DFT results

[r2SCAN+rVV10] bare Cu(111), reaction [C7H5O2]* + HfCl4 → Cl* + [C7H5O2]HfCl3* at a full inhibitor layer of benzoic acid (bound by PhCOOH → C7H5O2* + ½ H2; 5.4 per nm²), less one molecule per cell,, 1.48 nm² cell (remark: not checked against measurements): energy of the adsorbed products relative to the separated reactants = -1.35 eV
[transition-state theory on r2SCAN+rVV10] clean Ru(0001), tricarbonyl(trimethylenemethane)ruthenium adsorbed on a full inhibitor layer of imidazole (bound by imidazole → C3H3N2* + ½ H2; 4.4 per nm²), less one molecule per cell,, 1.57 nm² of surface per supercell (remark: not checked against measurements; with estimated vibrations): Arrhenius E_des for intact molecular desorption at 250 °C = 0.71 eV, log10 of the pre-exponential factor for molecular desorption in s⁻¹ at 250 °C = 17.6, log10 of the rate constant for non-dissociative desorption in s⁻¹ at 150 °C = 9.1, log10 of the rate constant for non-dissociative desorption in s⁻¹ at 250 °C = 10.7, log10 of the rate constant for non-dissociative desorption in s⁻¹ at 350 °C = 11.8
[rev-vdW-DF2//r2SCAN+rVV10] clean W(110), reaction [C6H5N]H* + SiH3(NiPr2) → [C6H5N]SiH3* + HNiPr2 (SiH3(NiPr2) = (diisopropylamino)silane) at a full inhibitor layer of aniline (bound by aniline → C6H6N* + ½ H2; 2.7 per nm²), 1.48 nm² of surface per supercell (remark: not checked against measurements; other bonds change too): energy of the adsorbed products relative to the separated reactants = -1.71 eV, net reaction energy with reactants and products at infinite separation = -1.37 eV
[ωB97M-V//r2SCAN+rVV10] Si(110), with one H on each top Si atom, reaction Si-H* + Ge2H6 → Si-GeH2(GeH3)* + H2, 1.25 nm² cell (remark: not checked against measurements): energy of the adsorbed products relative to the separated reactants = -0.33 eV, net reaction energy with reactants and products at infinite separation = -0.28 eV, gaseous product desorption energy = 0.06 eV
[optB88-vdW//r2SCAN+rVV10] a-Al2O3 with an OH site density of 7.2 sites/nm², WOCl4 adsorbed on a full inhibitor layer of aniline (bound by aniline + OH* → C6H6N* + H2O; 4.5 per nm²), 1.11 nm² of surface per supercell (remark: not checked against measurements; one patch of a glass that a learned potential made; the slab has a lower form): E_ads of the molecule (negative = bound) = -0.68 eV
[transition-state theory on HSE06-D3(BJ)//r2SCAN+rVV10] a-SiO2 with an OH site density of 4.1 sites/nm², reaction O-[C10H23Si]* + MoCl5 → O-MoCl4* + [C10H23Si]Cl at a full inhibitor layer of (dimethylamino)dimethyl(octyl)silane (bound by SiMe2(nOct)(NMe2) + H* → SiC10H23* + C2H7N; 2.8 per nm²), less one molecule per cell,, 1.45 nm² surface unit cell, gas-phase pressure of 10 Pa (remark: not checked against measurements; one patch of a glass that a learned potential made; the reference layer relaxed to a lower form; the slab has a lower form; with estimated vibrations): common logarithm of the forward reaction rate coefficient (per second, from the adsorbed state) at 400 °C = -11.2
[transition-state theory on optB88-vdW//r2SCAN+rVV10] disordered RuO2 layer on Ru(0001), with 3.8 OH per nm² (a model of ruthenium's native oxide), reaction HfCp2Cl2 → Hf(C5H5)Cl2* + C5H5* (with further changes of bonds; HfCp2Cl2 = dichlorobis(cyclopentadienyl)hafnium), 1.57 nm² surface unit cell, gas-phase pressure of 10 Pa (remark: r2SCAN+rVV10 missed its lab check on sticking probabilities; a lower path may exist; includes a rearrangement of the surface; its electronic state is in doubt; one patch of a glass that a learned potential made; other bonds change too; with estimated vibrations): common logarithm of the forward reaction rate coefficient (per second, from the adsorbed state) at 250 °C = 5.1
[optB88-vdW//r2SCAN+rVV10] clean (110) surface of NiAl, reaction [C6H6N]* + Ru(EtCp)2 → EtCp* + [C6H6N]Ru(EtCp) (Ru(EtCp)2 = bis(ethylcyclopentadienyl)ruthenium) at a full inhibitor layer of aniline (bound by aniline → C6H6N* + ½ H2; 4.3 per nm²), 0.92 nm² of surface per supercell (remark: not checked against measurements; a structure isn't fully relaxed; a surface atom is drawn up, over an unknown barrier; from a constrained structure, not a true saddle): ΔE‡ relative to the separated reactants = 4.14 eV, energy barrier with respect to the adsorbed state = 5.16 eV
[transition-state theory on HSE06-D3(BJ)//r2SCAN+rVV10] amorphous Ta2O5 with 4.7 OH per nm², reaction SiMe3(NMe2) → SiMe3* + NMe2* (SiMe3(NMe2) = (dimethylamino)trimethylsilane), 1.27 nm² cell, gas at 10 Pa (remark: r2SCAN+rVV10 missed its lab check on sticking probabilities; one patch of a glass that a learned potential made; the product can fall back, so it assumes a further step that takes 1 s; the slab has a lower form; with estimated vibrations): log10 of the net rate per site in s⁻¹ at 150 °C, ignoring competing reactions = 0.5
[r2SCAN+rVV10] a-HfO2 with an OH site density of 6.7 sites/nm², inhibitor layer of butylsilane (bound by SiH3(nBu) + H* → SiC4H11* + H2), 1.19 nm² supercell, coverage of 0.8 molecules/nm² (remark: one patch of a glass that a learned potential made; this layer may not form): fraction of the surface shadowed by the molecules' van der Waals spheres = 0.31, diameter of the largest opening between the molecules = 7.4 Å, mean h_top of the molecules, measured from the surface = 3.4 Å
[transition-state theory on optB88-vdW//r2SCAN+rVV10] a-Si3N4 (F: 4.3 nm⁻², NH: 4.3 nm⁻²), reaction N-H* + Ru(EtCp)2 → N-Ru(EtCp)* + EtCpH (Ru(EtCp)2 = bis(ethylcyclopentadienyl)ruthenium), 1.16 nm² surface unit cell, gas-phase pressure of 10 Pa (remark: r2SCAN+rVV10 missed its lab check on sticking probabilities; crowded by its periodic images; its edge-sharing tetrahedra may be unusually reactive; one patch of a glass that a learned potential made; the product can fall back, so it assumes a further step that takes 1 s; the slab has a lower form): log10 of the net rate per site in s⁻¹ at 150 °C, ignoring competing reactions = -19.1, log10 of the net rate per site in s⁻¹ at 250 °C, ignoring competing reactions = -14.8, log10 of the net rate per site in s⁻¹ at 350 °C, ignoring competing reactions = -11.8, log10 of the net rate per site in s⁻¹ at 450 °C, ignoring competing reactions = -9.9
[transition-state theory on optB88-vdW//r2SCAN+rVV10] clean Co(0001), reaction [C2H5O]* + HfCl4 → Cl* + [C2H5O]HfCl3 at a full inhibitor layer of ethanol (bound by EtOH → C2H5O* + ½ H2; 5.4 per nm²), less one molecule per cell,, 1.47 nm² surface unit cell, gas-phase pressure of 10 Pa (remark: not checked against measurements; from a constrained structure, not a true saddle; the reference layer relaxed to a lower form; the top may be a constrained point on the way into the layer; with estimated vibrations): activation energy for reaction out of the adsorbed state from the Arrhenius equation at 250 °C = 0.37 eV, common logarithm of the forward reaction rate coefficient (per second, from the adsorbed state) at 250 °C = 8.9, log10 of the reactive sticking coefficient at 250 °C = -4.3
[transition-state theory on rev-vdW-DF2//r2SCAN+rVV10] hydroxylated hexagonal La2O3(0001), with 10.0 OH per nm², reaction Ru(tmm)(CO)3 → RuC7H6O3* (in which the surface's O-H bond parts; Ru(tmm)(CO)3 = tricarbonyl(trimethylenemethane)ruthenium) at a full inhibitor layer of butanethiol (bound by BuSH + OH* → C4H9S* + H2O; 5.8 per nm²), less one molecule per cell,, 1.20 nm² cell, gas at 10 Pa (remark: not checked against measurements; a higher saddle may lie on the way; an unconfirmed saddle; the slab has a lower form; the surface has many forms, and lower ones may exist; with estimated vibrations): activation energy for reaction out of the adsorbed state from the Arrhenius equation at 250 °C = 2.52 eV, common logarithm of the forward reaction rate coefficient (per second, from the adsorbed state) at 250 °C = -12.0, log10 of the site-normalized forward reaction rate in s⁻¹ at 250 °C, treating the reaction as irreversible = -20.8
[optB88-vdW//r2SCAN+rVV10] (2×1)-reconstructed Si0.5Ge0.5(100) with each dimer atom capped by one H, reaction Ge-H* + RuCp2 → Ge-Ru(C5H5)* + CpH (RuCp2 = bis(cyclopentadienyl)ruthenium), 1.22 nm² of surface per supercell (remark: r2SCAN+rVV10 missed its lab check on barriers; one random arrangement of the alloy): energy barrier with respect to the adsorbed state = 1.66 eV, ΔE‡ relative to the separated reactants = 0.96 eV
[rev-vdW-DF2//r2SCAN+rVV10] clean (100) surface of TiN, reaction [CH2O3S]H* + RuO4 → [CH2O3S]ORuO2(OH)* at a full inhibitor layer of methanesulfonic acid (bound by MeSO3H → CH3SO3* + ½ H2; 5.6 per nm²), 1.78 nm² of surface per supercell (remark: not checked against measurements; an unconfirmed saddle; its electronic state is in doubt; the adsorbed precursor is ionized, so this holds only at about one per cell): energy barrier with respect to the adsorbed state = 1.59 eV
[transition-state theory on HSE06-D3(BJ)//r2SCAN+rVV10] wurtzite CoO(0001) with 5.7 bridging OH per nm² (a model of cobalt's native oxide), carrying the product of Ru(EtCp)2 → C14H17Ru* + H* (by C-H scission, and then H2O leaves to the gas, taking the surface's OH with it), H2 adsorbed, 1.40 nm² surface unit cell, gas-phase pressure of 10 Pa (remark: not checked against measurements; the precursor's own reaction is doubtful): log10 θeq of the intact molecule at 250 °C, neglecting reactions = -7.2